Computed values

crystal; space group; system; theory; average DOS within approximately ±0.4 eV of the Fermi level [states/eV per atom]
Pt10AlGaAs2; I4/mmm; on the lattice of Ni10AlGaAs2; r2SCAN; 0.116